Formula  Space group  Case  Theory  Remark  Charge transition level ε(0/-1) at the dislocation core, relative to the bulk VBM [eV]  Charge transition level ε(-1/-2) at the dislocation core, relative to the bulk VBM [eV]  Charge transition level ε(0/-1) in the bulk, relative to the VBM [eV]  Charge transition level ε(-1/-2) in the bulk, relative to the VBM [eV]
SiC  F-43m  Be on Si's site at the C core of the 90° Shockley partial, Burgers vector 1/6⟨112⟩, line along ⟨110⟩, glide plane (111), core structure: glide set, with the double-period reconstruction, one defect per 12.3 Å of line  r²SCAN  not checked against measurements  0.81  1.67  0.18  0.92